unsupported (101) nanosheet comprising 8 cationic layers of orthorhombic Pca21-Hf$_{0.5}$Zr$_{0.5}$O$_2$, polar axis [001], Hf planes alternating with Zr planes, NH-for-O substitution at a coverage of 3 per 37 Å² on each surface / one-shot HSE06 on r²SCAN+rVV10 orbitals and geometries (remark: not checked against measurements; includes the effect of the field from its faces' net charge; the bare film is only metastable; it may have no barrier to the lower form; only metastable) / energy change from the bare film (per O replaced by NH, taking up NH3 and giving off H2O, negative if favorable) 0.863 eV
amorphous ternary oxide containing indium and zinc in a mole ratio of 1 to 3, O atom (bonded to 1 In and 3 Zn; 2.93 Å from the defect) at an O vacancy holding two H (charge +2; as one H on metal and a hydroxyl; the missing O was bonded to 4 Zn; nearest metals Zn at 1.9 Å, Zn at 1.9 Å, Zn at 2.1 Å, Zn at 3.2 Å and Zn at 3.4 Å) / HSE06 on r²SCAN geometries (remark: such values missed their lab check; a learned potential made the glass; the sign means little, as η is near 1) / quadrupole coupling C_Q of ¹⁷O 2.29 MHz
amorphous HfO$_2$ with 6.7 OH/nm² after adsorption of 3.3 HCl/nm², reaction HCl(g) → HCl(surface, split or whole), surface area of 1.20 nm² per cell / rev-vdW-DF2//r²SCAN+rVV10 (remark: not checked against measurements; a rebuilt layer, which a real surface needn't reach; one patch of a glass that a learned potential made) / mean reaction energy (from 1.7 per nm² up to this coverage) -1.08 eV
bare TiN(100), F atom (in F4W; bonded to W, and to Ti of the surface; one of 4 alike) of the adsorbed product of the step WF5* → WF4* + F* (earlier: WF6 dissociates at its bond to F), coverage 0.86 per nm² / r²SCAN+rVV10 (remark: the product may have lower forms) / bond length F-W 2.06 Å / bond length F-Ti (to the surface) 2.06 Å / height above the adsorbate-free surface's top heavy atom 2.0 Å
amorphous In-Ga-Zn oxide (In:Ga:Zn = 3:2:1), In atom (bonded to 6 O; 2.55 Å from the defect) at interstitial H (charge +1; as a hydroxyl; nearest metals Ga at 2.4 Å, In at 2.6 Å, Ga at 2.7 Å, Ga at 2.7 Å and In at 3.2 Å) / HSE06 on r²SCAN geometries (remark: such values missed their lab check, which had only other elements; a learned potential made the glass; the sign means little, as η is near 1) / quadrupole coupling C_Q of ¹¹⁵In 238 MHz
beta-Ga2O3 (C2/m), Fe on Ga's site next to Hf on Ga's site, charge +1, spin 5/2, on the Ga site with 6 O at a mean 2.00 Å and the Ga site with 6 O at a mean 2.00 Å, about C1 symmetry, nucleus: Hf with 6 O at 2.01 to 2.15 Å, part of the defect, 3.13 Å from the atom with the most spin / HSE06 / net spin on the atom (in its Voronoi cell) 0.001 electrons
bare Co(0001), C atom (in C7H10Pt; bonded to H and 2 C; one of 2 alike) of reacted Pt(MeCp)Me3 (split into C7H10Pt (on Co) and 2 × CH3 (on Co)), coverage 1.19 per nm² / RPBE ΔSCF on r²SCAN+rVV10 geometries (remark: not checked against measurements; other products may be lower) / core-level C 1s binding-energy shift (relative to C bonded to H, 2 C and Pt in gaseous Pt(MeCp)Me3, a mean over 4 such atoms, after adding the adsorbate-free surface's work function) -1.57 eV
bare (111)-oriented platinum surface, Cl atom (bonded to 3 Pt of the surface) of the adsorbed product of the step SiH2Cl2 → SiH2Cl* + Cl*, surface coverage 0.94 nm⁻² / RPBE ΔSCF on r²SCAN+rVV10 geometries (remark: its lab check passed, but had no case like this; the program warned about the relaxation's electronic state; the product may have lower forms) / core-level Cl 2p3/2 binding energy (from the Fermi level, calibrated to one measured line) 198.51 eV
near-interfacial V_O in an amorphous HfO$_2$/Al$_2$O$_3$ bilayer, both layers amorphous, 0.9 Å from interface 1 on the amorphous HfO$_2$ side / HSE06 (remark: one site in one model; shallow levels aren't counted; the defect moves or rebonds away from this site; a lower structure may be missing) / stable charge with the Fermi level at the VBM of amorphous HfO2 2 e / stable charge with the Fermi level at the CBM of amorphous HfO2 0.00 e
Si$_2$N$_2$O (Cmc2$_1$, #36), Al on the Si site paired with a vacant O site, global-minimum configuration found for each charge state / r2SCAN (remark: not checked against measurements) / lowest principal value of the elastic dipole (positive if it expands the crystal) (charge +1, Fermi level at the valence band top) -1.5 eV / middle principal value of the elastic dipole (positive if it expands the crystal) (charge +1, Fermi level at the valence band top) 9.2 eV / highest principal value of the elastic dipole (positive if it expands the crystal) (charge +1, Fermi level at the valence band top) 10.8 eV
cubic Sc2O3 (Ia-3), Gd on Sc's site, on the 24d site with 6 O neighbours at a mean 2.12 Å / DD-RSH-CAM (remark: this charge state isn't settled) / distance from the Gd atom to its nearest neighbour, O (charge +2) 2.13 Å / displacement of the Gd atom from the lattice site (charge +2) 0.05 Å
amorphous ternary oxide containing indium and gallium in a mole ratio of 3 to 1, Ga atom (bonded to 5 O; 3.98 Å from the defect) at interstitial H (charge +1; as a hydroxyl; nearest metals In at 2.6 Å, In at 2.6 Å, In at 2.6 Å, In at 2.8 Å and In at 3.2 Å) / LAK on r²SCAN geometries (remark: such values missed their lab check; a learned potential made the glass; includes a lasting rearrangement of the glass) / quadrupole coupling C_Q of ⁷¹Ga 21.9 MHz
clean (111)-oriented copper surface, one impact of a neutral 25 eV F atom, 0° incidence along the surface normal, b = 0.71 Å and b = 1.90 Å for two top-layer Cu atoms, T$_s$ = 0 K / RPBE molecular dynamics (remark: not checked against measurements; one trajectory, not a mean) / kinetic energy of the reflected F 7.01 eV / share of its energy that the reflected F keeps 28.0 %
Pd(111) with a terrace F coverage of 1.0 nm⁻², etch step *Pd + *F → PdF(g) (the Pd is an adatom, and takes F from the terrace), surface area of 1.05 nm² per cell / r²SCAN+rVV10 (remark: not checked against measurements; r2SCAN+rVV10's magnetism here may be an artefact; the open-shell product is less sure) / reaction energy (to the separated products) 2.93 eV / desorption energy of the gaseous product 3.02 eV
the reaction HBr* → Br* + H* on Si-terminated HfSi(210) (axes b < c < a) / optB88-vdW//rev-vdW-DF2 (remark: not checked against measurements) / reaction energy (each species adsorbed separately) -1.51 eV
CdTe (F-43m, #216), tensile axis ∥ [210], all other σ$_{ij}$ = 0 / r2SCAN / volume change (at 15% tensile strain) 2.7 % / volume change (at 17.5% tensile strain) 2.5 % / volume change (at 20% tensile strain) 2.0 % / volume change (at 22.5% tensile strain) 0.7 % / volume change (at 25% tensile strain) -0.9 % / volume change (at 27.5% tensile strain) -3.1 %